Calculated properties

| Crystal | Symmetry | Functional | Formation energy [eV/atom] |
|---|---|---|---|
| Ni3In2 | R-3m | r2SCAN | -0.15 |
| PdIF | Pca2$_1$, No. 29 | rev-vdW-DF2 | -0.71 |
| TiNb | Cmmm, No. 65 | PBE | 0.04 |
| BaBeSi$_2$O$_6$ | Cc, No. 9 | r2SCAN | -3.05 |